{"formula": "europium (Eu)", "sg": "Im-3m, cubic", "experiment": "Eu (phase not stated): ordered moment 5.9 μB (for Eu, 4.2 K, neutron diffraction)", "xc": "r²SCAN", "spin moment at the Eu site [μB]": 7.27}
{"formula": "EuRu₄Sb₁₂ (europium ruthenium antimonide)", "sg": "Im-3, cubic", "xc": "RPBE", "spin moment at the Eu site [μB]": 6.83}
{"formula": "rock salt europium sulfide", "xc": "PBE0", "spin moment at the Eu site [μB]": 6.89}
{"formula": "europium hexaboride (EuB₆)", "sg": "Pm-3m, cubic", "xc": "LAK", "spin moment at the Eu site [μB]": 6.77}
{"formula": "cubic europium titanate", "xc": "r²SCANh", "spin moment at the Eu site [μB]": 6.75}
{"formula": "EuVO4", "sg": "I41/amd", "xc": "r²SCANh", "spin moment at the Eu site [μB]": 5.92}
{"formula": "EuBa₂SbO₆", "sg": "Fm-3m, cubic", "xc": "r²SCAN0", "spin moment at the Eu site [μB]": 5.88}
{"formula": "EuK₂GeSe₅", "sg": "P2₁/c, monoclinic", "xc": "DFT-LDA", "spin moment at the Eu site [μB]": 6.68}
{"formula": "EuIr₂Si₂ (europium iridium silicide)", "sg": "I4/mmm, tetragonal", "xc": "r²SCAN+D3", "spin moment at the Eu site [μB]": 6.66}
{"formula": "europium oxysulfate (Eu₂O₂(SO₄))", "sg": "C2/c, monoclinic", "xc": "HSE06+D3", "spin moment at the Eu site [μB]": 5.88, "spin moment at the O site [μB]": 0.05}
{"formula": "ZnEu₂Ge₂OS₆", "sg": "P-42₁m, tetragonal", "xc": "BLYP", "spin moment at the Eu site [μB]": 6.77}
{"formula": "EuKSiS₄", "sg": "P2₁, monoclinic", "xc": "BLYP", "spin moment at the Eu site [μB]": 6.41}
{"formula": "EuZn₂P₂ (europium zinc phosphide)", "sg": "P-3m1, trigonal", "xc": "r²SCAN", "spin moment at the Eu site [μB]": 6.79}
{"formula": "europium(III) fluoride (EuF₃)", "sg": "Pnma, orthorhombic", "xc": "BEEF-vdW", "spin moment at the Eu site [μB]": 5.96}
{"formula": "Eu3S4", "sg": "I-43d", "xc": "r²SCAN0", "spin moment at the Eu site [μB]": 6.41}
{"formula": "EuIn₂As₂ (europium indium arsenide)", "sg": "P6₃/mmc, hexagonal", "xc": "GGA-PBEsol", "spin moment at the Eu site [μB]": 6.77}